Calculated properties

Calculations on a neutral Ga interstitial in Pt2GaSi in P21/m (32-atom cell) with hybrid DFT (HSE06) yield a density of states within about 0.4 eV of the Fermi level of 0.175 states/eV per atom.
Calculations on YSc₃Sb₄ in Cmmm with DFT (r2SCAN) yield a density of states within about 0.4 eV of the Fermi level of 0.145 states/eV per atom.
With hybrid DFT (HSE06), we obtain for V_{Mn}⁰ (10-fold site) in YMn₈Fe₄ in I4/mmm (supercell of 26 atoms) a density of states within about 0.4 eV of the Fermi level of 0.483 states/eV per atom, a spin polarisation near the Fermi level of -43.73 %, a net spin moment of the cell of 79.05 μB and a largest spin moment on one atom of 4.090 μB.
Calculations on As_{P} (3-fold site) in Yb₂Ni₁₂P₇ in P-6 (1 of 14 replaced) with SG4 (remark: doubtful: the average over energy may be far from the value at the Fermi level itself, and can even change the other way) yield a density of states within about 0.4 eV of the Fermi level of 0.571 states/eV per atom.